Calculations on B_Si at the ESF on the (111) plane in silicon (Si) (space group Fd-3m) (q = 0, including its carrier, as in heavily doped material) with r2SCAN (VASP) yield a QTAIM charge of B in the site adjacent to the fault plane of -1.2 e, a minimum B–Si separation for the site nearest the fault plane of 2.075 angstrom, an off-site shift Δr(B) at the site closest to the fault of 0.01 angstrom, a net atomic charge of B from Bader analysis, far from the fault of -1.2 e, a distance from B to its nearest Si neighbor in the bulk-like region far from the fault of 2.078 angstrom and a B off-site displacement (far from the fault plane) of 0.00 angstrom.
Calculations on C-site B at the (111) ISF in silicon carbide (SiC) (space group F-43m) (charge state -1) with r2SCAN (VASP) yield a QTAIM charge of B in the site adjacent to the fault plane of -2.6 e, a minimum B–Si separation for the site nearest the fault plane of 1.906 angstrom, an off-site shift Δr(B) at the site closest to the fault of 0.00 angstrom, a net atomic charge of B from Bader analysis, far from the fault of -2.6 e, a distance from B to its nearest Si neighbor in the bulk-like region far from the fault of 1.906 angstrom and a B off-site displacement (far from the fault plane) of 0.00 angstrom.
Calculations on a B atom (bonded to 2 Cl, and to 2 Cu of the surface) of intact adsorbed BCl2 on bare Cu(111) slab (adsorbed at a surface density of 1.14 × 10¹⁴ per cm²) with r2SCAN on r2SCAN+rVV10 geometries yield a B Bader charge (ground state) of 1.11 e, a B Bader charge (core-hole state, incl. hole charge) of -0.06 e and a gain in QTAIM electron population of the adsorbate due to the core hole (exaggerates the charge transfer) of 1.33.
Calculations on B substituting for N at the unstable stacking fault for 1/2[1-10] slip on (110) in titanium mononitride (TiN) (space group Fm-3m) with r²SCAN yield a QTAIM charge of B in the site adjacent to the fault plane of -1.66 e, a distance between boron and its closest atom, for B on the site nearest the fault plane of 2.036 angstrom, a net atomic charge of B from Bader analysis, far from the fault of -1.79 e, a nearest-neighbor distance of B far from the fault of 2.116 angstrom and a relaxation volume far from the fault of 3.2 Å^3.
Calculations on an additional B atom in a-Ta2N (in one cell, at the highest saddle of the easiest endless path, with nearby atoms N 1.61, Ta 2.30, Ta 2.39, Ta 2.49, Ta 2.67, Ta 2.68 Å away) with r²SCAN (remark: a learned potential made the glass) yield a Bader charge QB of boron of 0.14 e, an approximate volume change per added B atom of 0.3 Å^3 and a greatest distance moved by a host atom (one of the tantalum atoms) of 2.04 angstrom.
With r²SCAN, we obtain for B(i) migration in nickel monosilicide (NiSi) (space group Pnma) (at the highest-energy saddle point for 3D diffusion, B coordinated by 2 Ni and 2 Si) a QTAIM atomic charge q(B) of -0.92 e and a QTAIM atomic basin volume of B of 9.7 Å^3.
Calculations on a B atom (in B2H5; bonded to 3 H and B, and to 2 Ru of the surface; one of 2 alike) of reacted B2H6 (split into B2H5 (on Ru) and H (on Ru)) on Ru(0001), with a quarter layer of O in hcp hollows (2×2) (coverage 0.99 per nm²) with r2SCAN on r2SCAN+rVV10 geometries (remark: other products may be lower) yield a B Bader charge (ground state) of 1.18 e, a B Bader charge (core-hole state, incl. hole charge) of -0.44 e and a gain in QTAIM electron population of the adsorbate due to the core hole (exaggerates the charge transfer) of 0.98.
With r²SCAN, we obtain for B(i) migration in titanium monosilicide (TiSi) (space group Pnma) (at the highest-energy saddle point for 3D diffusion, B coordinated by 3 Si and 2 Ti) a QTAIM atomic charge q(B) of -1.91 e and a QTAIM atomic basin volume of B of 12.8 Å^3.
With r²SCAN, we obtain for a complex of a B dopant on a Si site and Li in an interstitial position in α-quartz silicon dioxide (charge 0, atom: B with 4 O at 1.44 to 1.52 Å and 1 Li at 2.42 Å, part of the defect) a net Bader charge on B in the ground state of 2.42 e.
Calculations on boron nitride (BN) (space group F-43m) with r²SCAN yield a Bader charge of B (on the site beside 4 N) of 2.24 e and a Bader charge of N (on the site beside 4 B) of -2.24 e.
Calculations on a B atom (in BCl2; bonded to 2 Cl, and to 2 O of the surface) of reacted BCl3 (split into BCl2 (on Hf and O) and Cl (on Hf)) on HfO2(001) (monoclinic, clean surface) (adsorbed at a surface density of 0.95 × 10¹⁴ per cm²) with r2SCAN on r2SCAN+rVV10 geometries (remark: the surface is metastable, as it has a lower form; other products may be lower) yield a B Bader charge (ground state) of 2.23 e, a B Bader charge (core-hole state, incl. hole charge) of 1.50 e and a gain in QTAIM electron population of the adsorbate due to the core hole (exaggerates the charge transfer) of 0.83.
With r2SCAN on r2SCAN+rVV10 geometries, we obtain for a B atom (in B2H5; bonded to 3 H and B, and to O of the surface) of the adsorbed product of the step O-H* + B2H6 → O-B2H5* + H2 on (0001)-oriented α-Al2O3 with its surface hydroxylated to 15.3 bridging OH per nm² (adsorbed at a surface density of 0.73 × 10¹⁴ per cm²) (remark: the product may have lower forms) a B Bader charge (ground state) of 2.05 e, a B Bader charge (core-hole state, incl. hole charge) of 0.79 e and a gain in QTAIM electron population of the adsorbate due to the core hole (exaggerates the charge transfer) of 0.51.
Calculations on B trapped at a vacancy of Al in NiAl (space group Pm-3m) (B next to 8 Ni and 6 Al) with r²SCAN yield a QTAIM atomic charge q(B) of -0.27 e and a QTAIM atomic basin volume of B of 9.0 Å^3.
Calculations on the V_Al–B complex in AlOs (space group Pm-3m) (B coordinated by 8 Os and 6 Al) with r²SCAN yield a QTAIM atomic charge q(B) of -0.04 e and a QTAIM atomic basin volume of B of 7.9 Å^3.
With r2SCAN on r2SCAN+rVV10 geometries, we obtain for a B atom (in BCl2; bonded to 2 Cl, and to N of the surface) of reacted BCl3 (split into BCl2 (on N) and Cl (on Ga)) on pristine GaN (10-10) facet (adsorbed at a surface density of 1.01 × 10¹⁴ per cm²) (remark: other products may be lower; less sure, as electrons probably drifted into a level that the hole pulls down) a B Bader charge (core-hole state, incl. hole charge) of 0.90 e and a gain in QTAIM electron population of the adsorbate due to the core hole (exaggerates the charge transfer) of 0.95.
Calculations on B in an interstitial position in molybdenum (Mo) (space group Im-3m) (most favorable position, B 6-fold coordinated by Mo) with r²SCAN yield a QTAIM atomic charge q(B) of -1.01 e and a QTAIM atomic basin volume of B of 8.5 Å^3.